Simulation summary

Calculations on N2 adsorbed on Mo(110) precovered with 10.7 F per nm² (1.12 nm² cell) with rev-vdW-DF2 (remark: this method missed its lab check on clean surfaces; the layer rearranges into a higher form than its reference, and a lower one may exist; the layer has a lower arrangement that the search missed) yield a surface binding energy of the adsorbate, Eb (negative if bound) of -1.06 eV and a weakening of adsorption relative to the clean surface (positive if weaker) of 0.54 eV.